* Hf2TiTe6 in P-3m1, #164, +1% biaxial strain in the (0001) plane: r2SCAN+D3(BJ) (remark: without LO-TO splitting) ω_max(Γ) 247 cm-1
* Sr4SnAs in Cmcm: PET-OMAD-S (machine-learned potential) min. optical phonon freq. at Γ (imag. as negative) -27.21 cm-1
* CaIrCoSi2 in I-4m2, #119: PBEsol+DMFT largest local d moment surviving at long times in the paramagnet 0.070 Bohr magnetons, largest instantaneous d-shell magnetic moment 1.355 Bohr magnetons, quasiparticle mass enhancement factor m*/m_b 1.123
* In4Al4P3As5 in Cm: DFT (PBEsol) formation enthalpy -0.33 eV/atom
* BaVN3 in Cmcm, #63: HSE06 hybrid DFT atomic volume 15.4 Å³ per atom
* ZrHf2S2Se4 in P-3m1: optB88-vdW (remark: doubtful: the gap is so narrow that the bands may be inverted) reciprocal of the direction-averaged inverse hole effective mass 0.264 m_0
* Na3Cu2AuC6 in C2/m, #12: optB88-vdW effective mass of electrons 0.32 m_0
* ZnCdSi2P3As in P1, #1: r2SCAN meta-GGA atomic volume 20.7 Å³ per atom